First-principles data

formula, system, method, remark, result
clean Cu(111) surface versus an a-Al2O3 surface with 7.2 OH groups per nm², "initial uptake of trimethylaluminium after the inhibitor acetic acid (100 Pa; a layer with a one-molecule gap in each cell wherever it stays), gas-phase precursor at a pressure of 10 Pa", transition-state theory on rev-vdW-DF2//r2SCAN+rVV10 (no better than guessing on published processes), "this method missed its lab check on sticking probabilities; first steps on ideal surfaces, not a film's selectivity; one patch of a glass that a learned potential made; the slab has a lower form; this approach missed its lab check on selectivity; uptake on Al2O3 is rough; uptake on Cu(111) is rough", log10 uptake rate on Cu(111) minus log10 uptake rate on Al2O3 at 150 °C -0.1; log10 uptake rate on Cu(111) minus log10 uptake rate on Al2O3 at 250 °C 0.3
a-SiN:H with 20 at.% H (Si44N62H26 model), "one Xe atom, bottleneck site of one supercell, within a ring formed by 7 Si and 7 N atoms, centred 1.71 Å from the closest atom of the undistorted network, shortest contact Xe···H = 2.51 Å", r2SCAN+rVV10, the glass is a bond-switching model; bonds of the glass change, "length of the activated jump 6.0 Å; largest net host-atom displacement for the hop across the barrier 1.3 Å; hopping barrier for that one jump from its shallower minimum, using coarser settings 2.52 eV; hopping barrier for that one jump from its deeper minimum, using coarser settings 3.09 eV"
gas-phase reaction AlMe2(SH) → AlMe2 + SH, -, ωB97M(2)//PBE0-D3(BJ), not checked against measurements, BDE_298 413.9 kJ mol⁻¹
"monoclinic ZrO2, space group P21/c, doped with yttrium (12.5% of cation sites) and containing 3.12% compensating oxygen vacancies", "Zr28Y4O62 SQS supercell, one configuration, matched to the polar phase's (111) plane at +2% biaxial strain, own lowest-energy orientation", r2SCAN+rVV10, -, crystallographic density 5.824 g/cm³; effective polar-mode frequency 331 cm^-1